Computed values

crystal  case  functional  remark  result
melt-quenched amorphous InGaZnO4 (quench rate 3 K/ps)  O atom (bonded to 1 Ga and 2 Zn; 2.81 Å from the defect) at an O vacancy holding two H (charge +2; as one H on metal and a hydroxyl; the missing O was bonded to 3 Ga; nearest metals Ga at 1.6 Å, Ga at 2.1 Å, Ga at 2.7 Å, Ga at 2.9 Å and In at 3.4 Å)  HSE06 on r2SCAN geometries  such values missed their lab check; a learned potential made the glass; includes a lasting rearrangement of the glass  ¹⁷O quadrupolar coupling constant C_Q 3.10 MHz
geminally hydroxylated α-quartz SiO2(0001) (9.7 silanols per nm²) after 3.5 OH per nm² have been replaced with Cl  reaction OH(surface) + HCl(g) → Cl(surface) + H2O(g), 1.44 nm² cell  r2SCAN+rVV10  not checked against measurements  avg. reaction energy, zero to current coverage 0.45 eV; avg. reaction energy, initial coverage 0.7 nm⁻², final coverage as stated 0.45 eV